Calculated properties

compound & space group & system & method & remark & A_dip(¹⁸¹Ta) (A∥ = A_iso + 2A_dip) [MHz] \\
\hline
HfZrO4 & Pc & Ta on Hf's site next to interstitial H, polar orthorhombic phase, Hf and Zr in alternate (001) planes, charge +1, spin 1/2, about C1 symmetry, nucleus: Ta with 7 O at 2.01 to 2.31 Å, part of the defect and with the most spin & r2SCAN on HSE06 geometries & transition-metal guests' couplings missed their lab check; this charge is never the stable one; the orbital term is left out, and may be large; the isotropic part lacks core polarization; in a test radical the isotropic part was over 25% off the all-electron value & -58.1 \\